Hf2V3Rh (No. 166)
functional: OFR2
mean atomic volume: 15.9 Å³ per atom

ordered SnS0.25Se0.25Te0.5 (No. 12)
functional: r2SCAN
mean atomic volume: 28.9 Å³ per atom

Sr3Mg2Ag2Bi4 (No. 164), +2.4% biaxial strain in the (0001) plane
functional: PET-OMat-S (machine-learned potential)
mean atomic volume: 32.8 Å³ per atom

Au3Cu3P2S8 (No. 1)
functional: r2SCAN
mean atomic volume: 19.8 Å³ per atom